DFT results

| Crystal | Space group | Case | Functional | Remark | Result |
|---|---|---|---|---|---|
| a single In adatom at a B step (with a triangular microfacet) of Rh(111) | - | - | r2SCAN+rVV10 | the slab's magnetism may be an artefact | adsorption energy difference between the foot of the step and the terrace (step minus terrace, negative if the step is favored) -0.742 eV |
| V_O near the interfaces of a Hf0.5Zr0.5O2/SiO2 bilayer on Si(001) | - | 4.6 Å into the amorphous Hf0.5Zr0.5O2 from interface 2, the first interface of SiO2 with Hf0.5Zr0.5O2, at a site bonded to 2 Hf + 1 Zr | HISS | one site in one model; one charge is only metastable; the glass itself may hold the carrier; not converged with the cell's size; a lower structure may be missing; the same calculation in HSE06 missed its lab check | ε(+2/+1) − E_VBM, Si 1.45 eV |
| ZnTe | F-43m | vacancy of Te next to a vacancy of Zn, in its lowest form at each charge | HSE | not checked against measurements | formation energy change ΔE_form of the defect in charge state 0 for a -1.5% hydrostatic change in cell volume 8 meV; formation energy change ΔE_form of the defect in charge state 0 for a +1.5% hydrostatic change in cell volume -24 meV; formation energy relative to the unstrained crystal at -2% biaxial strain in the (001) plane, most stable orientation, defect charge 0 -23 meV; formation energy relative to the unstrained crystal at +2% biaxial strain in the (001) plane, most stable orientation, defect charge 0 -59 meV; formation energy at -1% strain under [110] uniaxial stress relative to the unstrained crystal, charge state 0, energetically most favourable orientation -7 meV; formation energy at +1% strain under [110] uniaxial stress relative to the unstrained crystal, charge state 0, energetically most favourable orientation -18 meV |
| layer of atomic H on the TiN(100) surface | - | 9.8 H atoms/nm² | RPBE on rescaled rev-vdW-DF2 geometries | the same calculation in rev-vdW-DF2 missed its lab check on pure metals; metastable, as a structure with two adatoms bonded lies lower | integral adsorption energy per H atom relative to ½ H2(g), negative if exothermic 0.47 eV |